Compound, Symmetry, expt., Method, Result
Cu3Co, I4/mmm, -, DFT (LDA), magnetocrystalline anisotropy per volume (positive for an easy axis) 0.282 MJ/m³; orbital moment of the most magnetic element 0.091 μB; Poisson's ratio (Hill average) 0.335; longitudinal speed of sound in a polycrystal 5.586 km/s; transverse speed of sound in a polycrystal 2.781 km/s; elastic Debye temperature 421.9 K
Ni4Fe, I4/m, Ni4Fe (Fm-3m): magnetic anisotropy constant 0.00015 MJ/m³ (approximate value), DFT (LDA), magnetocrystalline anisotropy per volume (positive for an easy axis) 0.158 MJ/m³; orbital moment of the most magnetic element 0.046 μB; Poisson's ratio (Hill average) 0.303; longitudinal speed of sound in a polycrystal 6.493 km/s; transverse speed of sound in a polycrystal 3.452 km/s; elastic Debye temperature 530.1 K
FeRu2Nb, P4/mmm, -, rVV10, magnetocrystalline anisotropy per volume (positive for an easy axis) -0.946 MJ/m³; orbital moment of the most magnetic element 0.081 μB; Poisson's ratio (Hill average) 0.323; longitudinal speed of sound in a polycrystal 5.841 km/s; transverse speed of sound in a polycrystal 2.988 km/s; elastic Debye temperature 404.2 K
NiPt4Co5, Pmmm, -, DFT (LDA), magnetocrystalline anisotropy per volume (positive for an easy axis) -0.483 MJ/m³; orbital moment of the most magnetic element 0.065 μB; Poisson's ratio (Hill average) 0.291; longitudinal speed of sound in a polycrystal 5.365 km/s; transverse speed of sound in a polycrystal 2.912 km/s; elastic Debye temperature 421.2 K
LiNi2Co, P4/mmm, -, DFT (PBEsol), magnetocrystalline anisotropy per volume (positive for an easy axis) -0.277 MJ/m³; orbital moment of the most magnetic element 0.073 μB; Poisson's ratio (Hill average) 0.257; longitudinal speed of sound in a polycrystal 5.314 km/s; transverse speed of sound in a polycrystal 3.040 km/s; elastic Debye temperature 453.7 K
FeLi4As2, Immm, -, DFT (LDA), magnetocrystalline anisotropy per volume (positive for an easy axis) 2.185 MJ/m³; orbital moment of the most magnetic element 0.206 μB; Poisson's ratio (Hill average) 0.341; longitudinal speed of sound in a polycrystal 2.925 km/s; transverse speed of sound in a polycrystal 1.435 km/s; elastic Debye temperature 174.6 K
Ni3Pd3Fe2, Pmmm, -, DFT (PBEsol), magnetocrystalline anisotropy per volume (positive for an easy axis) 0.215 MJ/m³; orbital moment of the most magnetic element 0.062 μB; Poisson's ratio (Hill average) 0.310; longitudinal speed of sound in a polycrystal 5.690 km/s; transverse speed of sound in a polycrystal 2.988 km/s; elastic Debye temperature 430.3 K
Ni3Co, I4/mmm, -, DFT (LDA), magnetocrystalline anisotropy per volume (positive for an easy axis) 0.459 MJ/m³; orbital moment of the most magnetic element 0.071 μB; Poisson's ratio (Hill average) 0.290; longitudinal speed of sound in a polycrystal 6.633 km/s; transverse speed of sound in a polycrystal 3.609 km/s; elastic Debye temperature 555.8 K
CdFe2Mn, P4/mmm, -, DFT (PBEsol), magnetocrystalline anisotropy per volume (positive for an easy axis) -0.587 MJ/m³; orbital moment of the most magnetic element -0.001 μB; Poisson's ratio (Hill average) 0.374
MnInAl2, I4/mmm, -, DFT (LDA), magnetocrystalline anisotropy per volume (positive for an easy axis) 0.970 MJ/m³; orbital moment of the most magnetic element 0.038 μB; Poisson's ratio (Hill average) 0.319; longitudinal speed of sound in a polycrystal 5.313 km/s; transverse speed of sound in a polycrystal 2.740 km/s; elastic Debye temperature 370.0 K
FeAgCo4, Pmm2, -, DFT (LDA), magnetocrystalline anisotropy per volume (positive for an easy axis) 0.474 MJ/m³; orbital moment of the most magnetic element 0.071 μB; Poisson's ratio (Hill average) 0.323; longitudinal speed of sound in a polycrystal 5.795 km/s; transverse speed of sound in a polycrystal 2.961 km/s; elastic Debye temperature 440.7 K
FeMn2Nb, P4/mmm, -, DFT (PBEsol), magnetocrystalline anisotropy per volume (positive for an easy axis) -1.371 MJ/m³; orbital moment of the most magnetic element 0.046 μB; Poisson's ratio (Hill average) 0.342; longitudinal speed of sound in a polycrystal 6.226 km/s; transverse speed of sound in a polycrystal 3.050 km/s; elastic Debye temperature 440.6 K
MnGaAl2, I4/mmm, -, DFT (LDA), magnetocrystalline anisotropy per volume (positive for an easy axis) 0.253 MJ/m³; orbital moment of the most magnetic element 0.009 μB; Poisson's ratio (Hill average) 0.257; longitudinal speed of sound in a polycrystal 6.517 km/s; transverse speed of sound in a polycrystal 3.728 km/s; elastic Debye temperature 521.2 K
Ti2FeIr, P4/mmm, -, DFT (PBEsol), magnetocrystalline anisotropy per volume (positive for an easy axis) 0.678 MJ/m³; orbital moment of the most magnetic element 0.018 μB; Poisson's ratio (Hill average) 0.327; longitudinal speed of sound in a polycrystal 5.614 km/s; transverse speed of sound in a polycrystal 2.845 km/s; elastic Debye temperature 398.2 K
Pd3Fe, I4/mmm, -, DFT (LDA), magnetocrystalline anisotropy per volume (positive for an easy axis) -0.541 MJ/m³; orbital moment of the most magnetic element 0.094 μB; Poisson's ratio (Hill average) 0.340; longitudinal speed of sound in a polycrystal 5.335 km/s; transverse speed of sound in a polycrystal 2.630 km/s; elastic Debye temperature 368.5 K